Simulation summary

We ran r2SCAN+rVV10 on InCp adsorbed on bare Cu(111) (coverage 1.14 per nm², intact) and found that its minimum In-Cu distance between adsorbate In and surface Cu is 2.61 Å, its maximum adsorption-induced In–C bond length change is -0.191 Å and its largest-magnitude change in C-C bond length on adsorption (signed) is 0.015 Å.